DFT results

formula & space group & case & method & result \\
\hline
zircon-type cerium(IV) orthosilicate & - & (1 0 0)-oriented surface, 10.5 Å thick film & PBEsol & theoretical band gap 1.39 eV \\
tetragonal Zr₅Ti₄Ir₄ & I4/m, No. 87 & (1 1 0)-oriented surface, 22.4 Å thick film & HSE06 & theoretical band gap 0.00 eV \\
trigonal CdHg₃Zn₂S₆ & P3m1, No. 156 & B on the Zn site (site 2 of 2), 1/6 substitution & r2SCAN & lattice constant a 4.009 Å; lattice constant c 20.12 Å; mean distance from the doped site to its 4 nearest neighbours 2.012 Å; change in volume per atom -1.276 % \\
tetragonal germanium disulphide & I-42d, No. 122 & In on the Ge site, 1/16 substitution & LAK & largest spin moment on one atom 0.082 μB \\